Simulation summary

r2SCAN meta-GGA predicts that Sc6Nb2C7 (space group Fm-3m) has a calculated band gap of 0.0 eV.

r2SCAN meta-GGA predicts that the (112̄2) hexagonal intermetallic Ti₅CuAl₃ surface (space group P6₃/mcm, no. 193) has a work function of 4.2 eV.

r2SCAN+rVV10 predicts that InGaTeSe (space group P-6m2) has a bulk modulus of 27 GPa.

DFT (PBEsol) predicts that the (211) face of cubic lutetium ruthenium germanide (Lu₃Ru₄Ge₁₃) (space group Pm3̄n, no. 223) has a surface energy of 1.4 J/m².

r2SCAN meta-GGA gives K2PdTe2 (space group Immm) an electronic permittivity by r2SCAN of 7.03.

r2SCAN meta-GGA predicts that TiPt5Al (space group P4/mmm) has a formation energy of -0.9 eV per atom.

RPBE against the same mixture relaxed again gives monoclinic lead aluminum oxide (PbAl₄O₇) (space group C2/c, no. 15) (compare: mixture) an energy in RPBE above the mixture of its competing phases of -50 meV per atom.

r2SCAN meta-GGA predicts that orthorhombic iridium germanide (IrGe) (space group Pnma, no. 62) has a shear modulus of 70 GPa and a Young's modulus of 186 GPa.

r2SCAN meta-GGA gives trigonal Zr₃C₂Bi₂ (space group P3̄m1, no. 164) a density of 8.18 g/cm³, a cohesive energy of 6.05 eV/atom and a states at Fermi level of 0.233 per eV per atom.

r2SCAN meta-GGA predicts that tetragonal Zr₄CN (space group I4₁md, no. 109) has an elongation of the equilibrium shape of 1.08, a flatness of the equilibrium shape of 1, a share of the equilibrium shape on its main form of face of 48 %, a mean surface energy of the equilibrium shape of 2.05 J/m², a formation energy of a 5 nm particle of -0.770 eV per atom and a sphericity of the equilibrium shape of 0.94.

r2SCAN meta-GGA predicts that monoclinic sodium indium chromium sulfide (Na₂InCr₂S₆) (space group C2/m, no. 12) has a volume of 20 Å³ per atom.

r2SCAN+rVV10 predicts that the (201) surface of Cs2(N3)I (space group P4/mbm) has a surface energy of 0.3 J/m².

r2SCAN meta-GGA predicts that the (100) face of orthorhombic sodium oxide (Na₂O) (space group Pnma, no. 62) has a surface energy of 0.6 J/m².

HSE06 hybrid DFT predicts that orthorhombic Zn(NH₂)F (space group P2₁2₁2₁, no. 19) has a calculated band gap of 5.0 eV.

r2SCAN meta-GGA predicts that monoclinic ZnBeAlPN₄ (space group P2₁/c, no. 14) has a bulk modulus of 209 GPa.

G0W0 with spin-orbit coupling predicts that SrLaAlO4 (space group I4mm) has a calculated band gap of 5.5 eV.